DFT results

Crystal & Space group & System & Functional & Result \\
\hline
PbGeTe$_{2}$ & No. 160 & temperature: 600, carriers: holes, doping: 19 & r²SCAN & holes' deformation potential 2.9 eV; electronic permittivity, as AMSET was given it 29.4 \\
TaTiInO$_{6}$ & No. 14 & - & strained cells' levels (r2SCAN, without spin-orbit coupling) & holes' deformation potential 1.9 eV \\
Al$_{2}$MgSe$_{4}$ & No. 166 & - & strained cells' levels (r2SCAN, without spin-orbit coupling) & holes' deformation potential 2.2 eV \\
NbCl$_{4}$ & No. 12 & - & strained cells' levels (r2SCAN, without spin-orbit coupling) & holes' deformation potential 1.3 eV \\
Be$_{2}$CuBS$_{4}$ & No. 82 & temperature: 600, bands: hse06, carriers: holes, doping: 19 & strained cells' levels (r2SCAN, without spin-orbit coupling) & holes' deformation potential 1.3 eV \\
ZnAl2As4 & Pna21 & temperature: 300, bands: hse06, carriers: holes, doping: 19 & strained cells' levels (r2SCAN, without spin-orbit coupling) & holes' deformation potential 1.4 eV \\
Ge$_{2}$TeSe & No. 160 & temperature: 600, bands: hse06, carriers: holes, doping: 19 & strained cells' levels (r2SCAN, without spin-orbit coupling) & holes' deformation potential 3.9 eV \\
BiNaTe$_{2}$ & No. 166 & temperature: 300, carriers: holes, doping: 19 & r²SCAN & holes' deformation potential 1.6 eV; electronic permittivity, as AMSET was given it 11.9 \\